Simulation summary

r2SCAN meta-GGA run on FePt2Hg (P4/mmm) finished: N(E) within ~0.2 eV of EF = 0.541 states/eV per atom, average Fermi velocity = 4.723 10⁵ m/s, spin polarization near the Fermi level = -58.82 %, largest single-site spin moment (m_max) = 3.466 μB
r²SCAN+SOC run on fcc La (Fm-3m), Li substituting for La, 1 in 27 (remark: doubtful: the cells may differ in a second way, such as a distortion that only some of them made, so their differences needn't come from the stated change) finished: N(E) within ~0.4 eV of EF = 1.481 states/eV per atom
HSE06@PBE run on Rb2SnF6 (P-3m1), K substituting for Rb, 1 in 6 finished: calculated largest energy gap near the Fermi level = 7.846 eV, calculated HOMO-LUMO energy gap ΔEHL = 7.846 eV
MACE-MPA-0 (machine-learned potential) run on TiSi2O6 (C2), Ag substituting for Ti (AgTi), 1 out of 4 finished: substitutional energy = 11.88 eV
PET-OMat-S (machine-learned potential) run on Al6PAs2Sb3 (Pm) finished: cell volume per atom = 26.2 Å3/atom
GGA-PBEsol run on L21 VCo2Sn (110) surface, 4.3 Å slab finished: N(E) within ~0.2 eV of EF = 1.201 states/eV per atom, spin polarization near the Fermi level = -0.60 %, largest single-site spin moment (m_max) = 0.500 μB
GGA-PBE run on θ-TaN (P-6m2), (11-20) surface, 4.4 Å film finished: N(E) within ~0.2 eV of EF = 1.103 states/eV per atom
PET-MAD-S 1.6 (machine-learned potential) run on monoclinic Cu2GeS3 (Cc), (010) surface, 5.6 Å film (remark: doubtful) finished: γ_surf = 0.46 J/m2
r2SCAN meta-GGA run on InGaSb2 (11-20) surface (P3m1), 8.9 Å slab finished: valence band maximum below the vacuum level = 4.95 eV
LAK run on AlGa2P3O12 (C2) (remark: doubtful: it includes the strain energy of another functional's geometry) finished: E_mix (ref. GaPO4 and AlPO4, both P3121) = 0.475 meV atom⁻¹
TPSS run on WMo2ReS8 (Pmm2) (remark: doubtful: the cell's symmetry or starting geometry may have kept it from a lower structure) finished: N(E) within ~0.4 eV of EF = 0.234 states/eV per atom
GGA-PBE run on WMoTe4 (P21/m), Ta substituting for W, 1 in 4 finished: N(E) within ~0.4 eV of EF = 0.351 states/eV per atom
GGA-PBEsol run on Li3LaAg4 (Im-3m) finished: N(E) within ~0.4 eV of EF = 0.455 states/eV per atom
SevenNet-l3i5+D3(BJ) (machine-learned potential) run on rubidium hexafluoroarsenate (RbAsF6) (R-3), neutral O in an interstitial position (O_i), pure-element reservoirs, 24-atom supercell finished: formation energy E_f = 2.32 eV
MACE-MPA-0 (machine-learned potential) run on TiBi2AlO6 (R-3) finished: enthalpy of formation = -2.19 eV/atom
PET-OMAD-S (machine-learned potential) run on GaAl2AsSb2 (Cm), neutral vacant Al site (VAl), pure-element reservoirs, 30-atom supercell finished: formation energy E_f = 2.40 eV
GFN1-xTB (tight binding) run on Al3InP4 (P-43m) finished: cell volume per atom = 22.6 Å3/atom
r2SCAN meta-GGA run on TaWN2 (11-20) surface (P-6m2), 8.7 Å slab finished: N(E) within ~0.2 eV of EF = 0.316 states/eV per atom
GGA-PBE run on Zr2TiNbN4 (010) surface (C2/m), 6.3 Å slab finished: γ_surf = 2.46 J/m2
GGA-PBE run on Ni2In3 (P-3m1), Cd substituting for In (6-fold site), 1 in 18 finished: substitutional energy = 0.25 eV
GGA-PBE run on Pt3Ge (C2/m) (remark: doubtful) finished: N(E) within ~0.2 eV of EF = 0.232 states/eV per atom
PET-OMat-S (machine-learned potential) run on Au4Al (R-3m), (10-11) surface, 5.1 Å film finished: γ_surf = 0.76 J/m2
PBE+D3(BJ) run on W3ReS8 (Pmm2) finished: N(E) within ~0.4 eV of EF = 0.223 states/eV per atom
r²SCAN+SOC run on CsAgF3 (I4/mcm) finished: N(E) within ~0.4 eV of EF = 0.253 states/eV per atom
PBE+D3(BJ) run on W3MoSe4Te4 (Pm) finished: mh* (harmonic average over directions) = 1.151 m₀
GGA-PBE run on Li3Ag3Sn2 (Pmm2) finished: N(E) within ~0.4 eV of EF = 0.296 states/eV per atom
MACE-MPA-0 (machine-learned potential) run on Ni2GeSi (P21) finished: cell volume per atom = 12.1 Å3/atom
GGA-PBE run on Li5Al4 (P-3m1), (11-20) surface, 8.9 Å film finished: mean NN distance = 2.705 Å, film thickness (nucleus to nucleus) = 7.423 Å, shortest interatomic distance d_min = 2.638 Å
PBE+D3(BJ) run on poitevinite (H2CuSO5), N substituting for O (NO) (site 2 of 5), N doping level: 5% (remark: doubtful) finished: net magnetic moment of the simulation cell (spin only) = 3.001 μB, largest single-site spin moment (m_max) = 0.635 μB
PW91 run on Pd2GeSi (100) surface (P21), 4.9 Å slab finished: N(E) within ~0.2 eV of EF = 0.271 states/eV per atom
PBE+D3(BJ) run on HfSn2S6 (C2/m), sheet, 1 layer finished: enthalpy of formation = -0.80 eV/atom
MACE-MPA-0 (machine-learned potential) run on Co3Pt2Cu3 (P4mm) finished: K0 = 170 GPa